Simulation summary

Crystal  Symmetry  System  Method  Result  measured
Ca3Mn2Zn2As4  C2/m, no. 12  -  PBE  a-axis length 7.321 Å; b-axis lattice constant 4.237 Å; cell length c 15.48 Å; lattice parameter β (conventional cell) 90.20 deg  -
Ag2GaAl3  Pmmm, no. 47  under an applied pressure of 3 GPa  PBE  a-axis length 4.183 Å; b-axis lattice constant 3.367 Å; cell length c 8.086 Å; mass density 5.344 g/cm³; ⟨dNN⟩ 2.642 Å; avg. NN distance at the Ag site (8 neighbors) 2.797 Å  -
Ti2NbVN4  Pmmm  -1% biaxial strain in the (001) plane  r²SCAN  a-axis length 2.971 Å; b-axis lattice constant 4.226 Å; cell length c 6.067 Å; mass density 6.443 g/cm³; ⟨dNN⟩ 2.085 Å; shortest center-to-vertex distance in the N coordination polyhedron 2.070 Å  -
BaCaSi4  C222_1, no. 20  (010) in-plane biaxial strain of +2.25%  PBEsol  a-axis length 9.309 Å; b-axis lattice constant 9.192 Å; cell length c 6.670 Å; mass density 3.372 g/cm³; ⟨dNN⟩ 2.665 Å; shortest center-to-vertex distance in the Ba coordination polyhedron 3.261 Å  -
CuGaSSe  Cc  at 4 GPa  PBEsol  a-axis length 7.561 Å; b-axis lattice constant 7.561 Å; cell length c 6.488 Å; mass density 5.354 g/cm³; ⟨dNN⟩ 2.267 Å; shortest center-to-vertex distance in the S coordination polyhedron 2.216 Å  -
NiPt  P3m1, no. 156  (11-20) in-plane biaxial strain of -1.6%  PBE  a-axis length 2.685 Å; cell length c 12.65 Å; mass density 15.77 g/cm³; ⟨dNN⟩ 2.536 Å; shortest center-to-vertex distance in the Ni coordination polyhedron 2.423 Å; d_max from Ni to its first coordination shell 2.748 Å  -
rhodochrosite (MnCO3)  R-3c  no spin  PBE  a-axis length 4.572 Å; cell length c 14.21 Å; mass density 4.453 g/cm³; ⟨dNN⟩ 1.449 Å  MnCO3 (rhodochrosite, R-3c): a = 4.777, c = 15.66 Å (synthetic), density 3.7 g/cm³ (at STP)
In2GaSb2Bi  Imm2, no. 44  -  PBEsol  a-axis length 4.569 Å; b-axis lattice constant 4.592 Å; cell length c 19.25 Å; mass density 6.181 g/cm³; ⟨dNN⟩ 2.767 Å  -
W2MoSi6  C2/m  -  PBEsol  a-axis length 8.455 Å; b-axis lattice constant 3.205 Å; cell length c 9.607 Å; mass density 8.714 g/cm³; ⟨dNN⟩ 2.592 Å; lattice parameter β (conventional cell) 112.3 deg  -
Li2ZrWO6  R3, no. 146  (0001) in-plane biaxial strain of -3%  PBE  a-axis length 5.066 Å; cell length c 14.31 Å; mass density 6.028 g/cm³; ⟨dNN⟩ 1.932 Å; shortest center-to-vertex distance in the Li coordination polyhedron 1.954 Å; d_max from Li to its first coordination shell 2.265 Å  -
Os2NiO6  R-3m, no. 166  -  PBE+U  a-axis length 10.37 Å; cell length c 11.03 Å  -
Sc2GaAlO6  R3  -3% biaxial strain in the (0001) plane  PBEsol  a-axis length 4.950 Å; cell length c 14.09 Å; mass density 4.708 g/cm³; ⟨dNN⟩ 1.916 Å; shortest center-to-vertex distance in the Al coordination polyhedron 1.869 Å; d_max from Al to its first coordination shell 1.948 Å  -
Cd5ZnS3Se3  P3m1, no. 156  -  r²SCAN  a-axis length 4.184 Å; cell length c 20.68 Å; mass density 5.086 g/cm³; ⟨dNN⟩ 2.531 Å; shortest center-to-vertex distance in the Cd coordination polyhedron 2.538 Å; d_max from Cd to its first coordination shell 2.653 Å  -
Ta3Nb3Ge2  R32  +0.75% uniaxial strain along [0001]  PBEsol  a-axis length 7.207 Å; cell length c 8.918 Å; mass density 12.01 g/cm³; ⟨dNN⟩ 2.631 Å; shortest center-to-vertex distance in the Nb coordination polyhedron 2.557 Å; d_max from Nb to its first coordination shell 3.149 Å  -
InGa2AlSe4  P3m1, no. 156  (0001) in-plane biaxial strain of +1%  PBE+D3(BJ)  a-axis length 3.858 Å; cell length c 32.28 Å; mass density 4.766 g/cm³; ⟨dNN⟩ 2.522 Å; shortest center-to-vertex distance in the In coordination polyhedron 2.620 Å; d_max from In to its first coordination shell 2.658 Å  -
ScIn2GaN4  Cmmm, no. 65  -  PBE  a-axis length 6.460 Å; b-axis lattice constant 12.93 Å; cell length c 4.602 Å; mass density 6.918 g/cm³; ⟨dNN⟩ 2.234 Å; shortest center-to-vertex distance in the In coordination polyhedron 2.279 Å  -